r2SCAN meta-GGA run on orthorhombic SmCoGa2 [Cmmm, #65] finished: 5d-projected local density of states at the Fermi level per eV per samarium atom = 0.57, 3d-projected local density of states at the Fermi level per eV per cobalt atom = 0.80, 4s-projected local density of states at the Fermi level per eV per gallium atom = 0.012, 4p-projected local density of states at the Fermi level per eV per gallium atom = 0.32